Calculated properties

Compound & Symmetry & Case & Method & Remark & Result \\
\hline
tetragonal ZrMn₂Zn₃ & No. 123 & - & PBEsol+DMFT & not the ground state & largest lasting moment of a d shell in the paramagnet 3.063 μB; largest instantaneous moment of a d shell 3.291 μB \\
orthorhombic Co₂Pt₂Ni₃ & No. 65 & - & PBEsol+DMFT & - & largest lasting moment of a d shell in the paramagnet 1.205 μB; largest instantaneous moment of a d shell 1.759 μB; mass enhancement of the quasiparticles 2.581 \\
monoclinic Zr₄Fe₂Pt₂SbAs₃ & No. 5 & - & PBEsol+DMFT & - & largest lasting moment of a d shell in the paramagnet 0.000 μB; largest instantaneous moment of a d shell 1.677 μB \\
Hf3V2C2N3 & R3m & - & PBEsol+DMFT & - & largest lasting moment of a d shell in the paramagnet 0.306 μB; largest instantaneous moment of a d shell 1.797 μB; mass enhancement of the quasiparticles 1.280 \\
triclinic FeRuGa & No. 1 & - & PBEsol+DMFT & - & largest lasting moment of a d shell in the paramagnet 1.873 μB; largest instantaneous moment of a d shell 2.403 μB \\
NiAgIr6 & P4/mmm & on the lattice of PtAgIr6 & PBEsol+DMFT & - & largest lasting moment of a d shell in the paramagnet 0.291 μB; largest instantaneous moment of a d shell 1.087 μB; mass enhancement of the quasiparticles 1.123 \\
monoclinic PtV₂Te₆ & No. 12 & - & PBEsol+DMFT & - & largest lasting moment of a d shell in the paramagnet 0.918 μB; largest instantaneous moment of a d shell 2.094 μB; mass enhancement of the quasiparticles 1.806 \\
rhombohedral Ni₂AuSn₄ & No. 166 & +2.4% biaxial strain in the (11-20) plane & PBEsol+DMFT & - & largest lasting moment of a d shell in the paramagnet 0.039 μB; largest instantaneous moment of a d shell 0.958 μB; mass enhancement of the quasiparticles 1.127 \\
tetragonal NiAgGa₄ & No. 123 & -3% uniaxial strain along [001] & PBEsol+DMFT & - & largest lasting moment of a d shell in the paramagnet 0.005 μB; largest instantaneous moment of a d shell 0.971 μB; mass enhancement of the quasiparticles 1.047 \\
cubic Na₂LaRuO₆ & No. 225 & - & PBEsol+DMFT & - & largest lasting moment of a d shell in the paramagnet 0.456 μB; largest instantaneous moment of a d shell 1.754 μB; mass enhancement of the quasiparticles 1.248 \\
tetragonal Lu₃PdNi₂ & No. 123 & -2% biaxial strain in the (100) plane & PBEsol+DMFT & - & largest lasting moment of a d shell in the paramagnet 0.068 μB; largest instantaneous moment of a d shell 1.009 μB; mass enhancement of the quasiparticles 1.130 \\
KZnCoH6 & P312 & - & PBEsol+DMFT & - & largest lasting moment of a d shell in the paramagnet 0.028 μB; largest instantaneous moment of a d shell 1.186 μB \\
MnGe2O5 & P-1 & - & PBEsol+DMFT & not the ground state & largest lasting moment of a d shell in the paramagnet 4.867 μB; largest instantaneous moment of a d shell 4.881 μB \\
rhombohedral HfTi₂Cr₂N₅ & No. 160 & R3m order with 30% unlike pairs & PBEsol+DMFT & not the ground state & largest lasting moment of a d shell in the paramagnet 2.370 μB; largest instantaneous moment of a d shell 2.736 μB \\
Ni3N & P6322 & - & PBEsol+DMFT & - & largest lasting moment of a d shell in the paramagnet 0.092 μB; largest instantaneous moment of a d shell 1.071 μB; mass enhancement of the quasiparticles 1.526 \\
rhombohedral LiRuS₃ & No. 148 & - & PBEsol+DMFT & - & largest lasting moment of a d shell in the paramagnet 0.211 μB; largest instantaneous moment of a d shell 1.571 μB; mass enhancement of the quasiparticles 1.149 \\
cubic iron & No. 225 & - & PBEsol+DMFT & - & largest lasting moment of a d shell in the paramagnet 0.612 μB; largest instantaneous moment of a d shell 1.912 μB; mass enhancement of the quasiparticles 1.882 \\
perovskite lanthanum titanium trioxide & No. 62 & +0.8% uniaxial strain along [001] & PBEsol+DMFT & - & largest lasting moment of a d shell in the paramagnet 0.455 μB; largest instantaneous moment of a d shell 1.349 μB; mass enhancement of the quasiparticles 1.884 \\
CrIr2Ge & Fm-3m & - & PBEsol+DMFT & - & largest lasting moment of a d shell in the paramagnet 3.514 μB; largest instantaneous moment of a d shell 3.724 μB \\
trigonal V₆TeSe & No. 147 & - & PBEsol+DMFT & - & largest lasting moment of a d shell in the paramagnet 0.163 μB; largest instantaneous moment of a d shell 1.887 μB; mass enhancement of the quasiparticles 1.264 \\
orthorhombic VIr₂Co & No. 59 & - & PBEsol+DMFT & - & largest lasting moment of a d shell in the paramagnet 0.298 μB; largest instantaneous moment of a d shell 1.806 μB; mass enhancement of the quasiparticles 1.286 \\
tetragonal Ir₂CoAl₄ & No. 123 & - & PBEsol+DMFT & - & largest lasting moment of a d shell in the paramagnet 0.346 μB; largest instantaneous moment of a d shell 1.387 μB; mass enhancement of the quasiparticles 1.342 \\
trigonal V₃S₂Te₄ & No. 156 & on the lattice of Nb3S2Te4 & PBEsol+DMFT & - & largest lasting moment of a d shell in the paramagnet 0.787 μB; largest instantaneous moment of a d shell 1.994 μB; mass enhancement of the quasiparticles 1.739 \\
Fe4Pd3Ni & I4/mmm & - & PBEsol+DMFT & - & largest lasting moment of a d shell in the paramagnet 2.588 μB; largest instantaneous moment of a d shell 2.794 μB \\
monoclinic CuFeP₂ & No. 11 & - & PBEsol+DMFT & - & largest lasting moment of a d shell in the paramagnet 0.099 μB; largest instantaneous moment of a d shell 1.608 μB; mass enhancement of the quasiparticles 1.147 \\
monoclinic TiSnPtTe₆ & No. 8 & - & PBEsol+DMFT & - & largest lasting moment of a d shell in the paramagnet 0.094 μB; largest instantaneous moment of a d shell 1.555 μB \\
Ta2NiAs & P21/m & +2% biaxial strain in the (100) plane & PBEsol+DMFT & - & largest lasting moment of a d shell in the paramagnet 0.062 μB; largest instantaneous moment of a d shell 1.037 μB; mass enhancement of the quasiparticles 1.096 \\
rhombohedral LaLuCu₂O₆ & No. 155 & - & PBEsol+DMFT & - & largest lasting moment of a d shell in the paramagnet 0.105 μB; largest instantaneous moment of a d shell 0.943 μB; mass enhancement of the quasiparticles 1.319 \\
monoclinic GdCoC₂ & No. 9 & - & PBEsol+DMFT & - & largest lasting moment of a d shell in the paramagnet 0.107 μB; largest instantaneous moment of a d shell 1.415 μB; mass enhancement of the quasiparticles 1.206 \\
Co21Ga2B6 & Fm-3m & - & PBEsol+DMFT & - & largest lasting moment of a d shell in the paramagnet 0.634 μB; largest instantaneous moment of a d shell 1.612 μB; mass enhancement of the quasiparticles 1.774 \\
MnFeCoNi & I-4m2 & - & PBEsol+DMFT & - & largest lasting moment of a d shell in the paramagnet 1.971 μB; largest instantaneous moment of a d shell 2.709 μB \\
hexagonal Hf₆CoGa₂ & No. 189 & at 8 GPa & PBEsol+DMFT & - & largest lasting moment of a d shell in the paramagnet 0.088 μB; largest instantaneous moment of a d shell 1.422 μB; mass enhancement of the quasiparticles 1.024 \\